Computed values

1. Au3 Na1 Te4 Zr1 in P$\bar{4}$2m, no. 111: mTASK hole eff. mass (directional harmonic avg.) 0.532 m_0
2. Mg1 O8 Te2 Zn1 in P2, no. 3: rSCAN (remark: doubtful) hole eff. mass (directional harmonic avg.) 4.150 m_0
3. ordered MgS$_{0.25}$Se$_{0.75}$ in Amm2, no. 38: DFT (PBEsol) hole eff. mass (directional harmonic avg.) 0.535 m_0
4. La1 Nb1 O6 Zr1 in P$\bar{3}$1c, no. 163: TM hole eff. mass (directional harmonic avg.) 1.965 m_0
5. C$_{10}$H$_{15}$N$_3$O$_8$ in P1, no. 1: r2SCAN+D3(BJ) (remark: doubtful) hole eff. mass (directional harmonic avg.) 3.338 m_0
6. Cr1 Na1 Se2 in P$\bar{3}$m1, no. 164: PBEsol+U+SOC hole eff. mass (directional harmonic avg.) 0.440 m_0, largest local magnetic moment (spin contribution) 3.365 Bohr magnetons, maximum magnitude of the site-projected orbital moment 0.003 Bohr magnetons [experimental value: Cr1 Na1 Se2 (R-3m): ordered moment 2.36 μB (for Cr, powder neutron diffraction)]
7. Cd1 Pb4 S2 Se3 in R$\bar{3}$m, no. 166: DFT (PBEsol) hole eff. mass (directional harmonic avg.) 0.163 m_0, shear modulus (VRH average) 25.68 GPa, VRH Young's modulus 67.37 GPa, elastic modulus C$_{11}$ 91.09 GPa, elastic modulus C$_{12}$ 42.29 GPa
8. Hf2 S2 Se4 Sn1 in P3m1, no. 156, at 3 gigapascals: GLLB-SC hole eff. mass (directional harmonic avg.) 0.310 m_0
9. α-O in C2/m, no. 12, -4.5% (100) biaxial strain, out-of-plane dimension fixed: DFT-LDA (remark: doubtful: the cells may differ in a second way, such as a distortion that only some of them made, so their differences needn't come from the stated change) hole eff. mass (directional harmonic avg.) 3.227 m_0, elastic strain energy 8.244 meV/atom, mean in-plane stress σ$_∥$ (positive = tensile) -1.445 GPa
10. C1 S2 in P4$_2$/mnm, no. 136: DFT-LDA (remark: doubtful) hole eff. mass (directional harmonic avg.) 0.967 m_0
11. Föppl-structure LiO, -0.75% uniaxial deformation along [1$\bar{1}$00]: DFT (PBEsol) (remark: doubtful) hole eff. mass (directional harmonic avg.) 2.656 m_0
12. In5P2AsSb2 in I-4m2: mTASK hole eff. mass (directional harmonic avg.) 0.105 m_0
13. Al1 Ga4 N1 P4 in P1, no. 1, -2.4% (001) biaxial strain, out-of-plane dimension fixed: DFT (PBEsol) hole eff. mass (directional harmonic avg.) 0.364 m_0, elastic strain energy 16.29 meV/atom, mean in-plane stress σ$_∥$ (positive = tensile) -6.310 GPa
14. Mg2SiS4 in P-3m1: TASK hole eff. mass (directional harmonic avg.) 2.685 m_0
15. Al2 Ga1 N6 Sc3 in Cm, no. 8: SCAN hole eff. mass (directional harmonic avg.) 0.624 m_0
16. ordered SnSe$_{0.75}$Te$_{0.25}$, two-dimensional crystal: DFT (PBEsol) (remark: doubtful) hole eff. mass (directional harmonic avg.) 0.070 m_0